Simulation summary

According to LAK on r²SCAN geometries, a Ga atom (bonded to 4 O at 1.81 to 1.89 Å) in non-crystalline InGaZnO4 formed by cooling at 270 kelvin per picosecond (quenched structure 5, no defects) (remark: such values missed their lab check; a learned potential made the glass) has a gallium-71 quadrupolar coupling C_Q of -20.6 MHz.